First-principles data

Within DFT (r2SCAN), U₂O₂Cl₅ [Cmmm] is found to have a sizes of spin moments (with spin-orbit coupling, U) of 1.15 μB and a net spin moment (with spin-orbit coupling) of 2.82 μB per formula unit.
Within DFT (r2SCAN), SnMnSb₂O₈ [Cmmm] is found to have a sizes of spin moments (with spin-orbit coupling, Mn) of 4.06 μB.
Within r2SCAN+rVV10, Ce2SiI2 [P-3m1] is found to have a sizes of spin moments (with spin-orbit coupling, Ce) of 0.91 μB.
Within r2SCAN+U+rVV10, MnIBr₄ [C2/c] is found to have a sizes of spin moments (with spin-orbit coupling, Mn) of 4.33 μB, a sizes of spin moments (with spin-orbit coupling, I) of 0.15 μB and a net spin moment (with spin-orbit coupling) of 4.11 μB per formula unit.
Within r2SCAN+rVV10, TaTl₂Cl₆ [C2/m] is found to have a sizes of spin moments (with spin-orbit coupling, Ta) of 0.51 μB.
Within DFT (r2SCAN), Fe₃V₄Hf₂C₃ [C2/c] is found to have a sizes of spin moments (with spin-orbit coupling, V) of 0.24 μB and a sizes of spin moments (with spin-orbit coupling, Fe) of 2.56 μB.
GaCrSnO6 [P42nm] was studied in DFT (r2SCAN), where its sizes of spin moments (with spin-orbit coupling, Cr) equals 1.02 μB.
Tl3Co2F7 [C2] was studied in r2SCAN+U+rVV10, where its sizes of spin moments (with spin-orbit coupling, Co) equals 2.62 μB.
Within DFT (r2SCAN), Au₂Ti [I4/mmm] is found to have a sizes of spin moments (with spin-orbit coupling, Ti) of 0.62 μB.
LaPuO2Br2 [P4mm] was studied in r2SCAN+rVV10, where its sizes of spin moments (with spin-orbit coupling, Pu) equals 4.21 μB and its net spin moment (with spin-orbit coupling) equals 4.84 μB per formula unit.
PuCu₂Br₈ [C2/m] was studied in r2SCAN+rVV10, where its sizes of spin moments (with spin-orbit coupling, Pu) equals 3.96 μB and its net spin moment (with spin-orbit coupling) equals 3.87 μB per formula unit.
Within r2SCAN+rVV10, PaCCl [C2/m] is found to have a sizes of spin moments (with spin-orbit coupling, Pa) of 0.36 μB.
Within r2SCAN+rVV10, Eu₂TeBr₂ [R3̄m] is found to have a sizes of spin moments (with spin-orbit coupling, Eu) of 6.85 μB and a net spin moment (with spin-orbit coupling) of 13.96 μB per formula unit.
PaHCl₂ [R3m] was studied in r2SCAN+rVV10, where its sizes of spin moments (with spin-orbit coupling, Pa) equals 1.08 μB and its net spin moment (with spin-orbit coupling) equals 1.94 μB per formula unit.
Within r2SCAN+rVV10, UAg₂LiCl₈ [P2/m] is found to have a sizes of spin moments (with spin-orbit coupling, U) of 1.04 μB.
Within r2SCAN+rVV10, Rb2PuI6 [P-1] is found to have a sizes of spin moments (with spin-orbit coupling, Pu) of 4.09 μB.
Within r2SCAN+rVV10, NpCdCl₆ [C2/m] is found to have a sizes of spin moments (with spin-orbit coupling, Np) of 2.71 μB.
UGa₂NaBr₈ [P2/m] was studied in r2SCAN+rVV10, where its sizes of spin moments (with spin-orbit coupling, U) equals 1.37 μB.
PtV2S6 [C2/m] was studied in r2SCAN+rVV10, where its sizes of spin moments (with spin-orbit coupling, V) equals 1.07 μB.
Within r2SCAN+rVV10, UO2Cl [Cmcm] is found to have a sizes of spin moments (with spin-orbit coupling, U) of 0.79 μB.
UOBr₂ [Cm] was studied in r2SCAN+rVV10, where its sizes of spin moments (with spin-orbit coupling, U) equals 1.54 μB and its net spin moment (with spin-orbit coupling) equals 1.87 μB per formula unit.
Within r2SCAN+rVV10, Cr₂Te₂IBr [Pmm2] is found to have a sizes of spin moments (with spin-orbit coupling, Cr) of 3.13 μB, a sizes of spin moments (with spin-orbit coupling, Te) of 0.22 μB and a net spin moment (with spin-orbit coupling) of 6.09 μB per formula unit.
NpS₂Cl₂ [C2/m] was studied in r2SCAN+rVV10, where its sizes of spin moments (with spin-orbit coupling, Np) equals 2.84 μB.
TcTlBr₆ [C2/m] was studied in r2SCAN+rVV10, where its sizes of spin moments (with spin-orbit coupling, Tc) equals 1.81 μB.